Calculated properties

Within rev-vdW-DF2 with HSE06 band edges, Sr on Pb's site in galena (PbS) (Fm-3m) (with the pure elements as reservoirs) (remark: not checked against measurements) is found to have a formation energy with Fermi level in mid gap of -3.35 eV and a most stable charge with Fermi level in mid gap of 0.00 e. Within RPBE on rescaled r2SCAN geometries, a freestanding (110) thin film (t = 0.95 nm) of ScAl (Pm$\bar{3}$m, No. 221) (at 300 K, for charge transport in the [1$\bar{1}$0] direction in a slab of 4 atomic planes) (remark: not checked against measurements) is found to have a ballistic conductance per width of 4.99 G₀/nm, a ballistic conductance per cross-sectional area of 0.401 ×10¹⁵ S/m², a ratio to the bulk's ballistic conductance per area of 1.03 and a ratio to the bulk's conductivity (at the same constant relaxation time) of 0.648. Within r2SCAN+rVV10, the band of the rock of CH2 bonded to C and N (mixed with the rock of CH3 bonded to C; the lower in wavenumber of 2 such; 2 modes per cell) at the reacting site before the step O-H* + (O)2Hf(NEtMe)2* → (O)3Hf(NEtMe)* + HNEtMe (earlier: Hf(NEtMe)4 binds at O-H and loses NEtMe as HNEtMe, then the grafted group loses NEtMe as HNEtMe to another O-H) on a-SiO$_{2}$ with 4.1 surface OH sites per nm² (simulation cell of 1.5 nm²) (remark: such values missed their lab check in r2SCAN+rVV10; one small patch, and a learned potential made the glass) is found to have a harmonic wavenumber (intensity-weighted mean) of 808 cm-1 and a harmonic wavenumber with D in place of H of 595 cm-1. SiH2I adsorbed on Si-terminated CoSi2(111) precovered with 4.0 (Cp) per nm² (1.49 nm² cell) was studied in rev-vdW-DF2 (remark: the layer has a lower arrangement that the search missed), where its net Bader charge on the adsorbate equals -0.12 e, its work function change on adsorption equals 0.40 eV and its highest harmonic wavenumber of the adsorbate equals 2131 cm-1.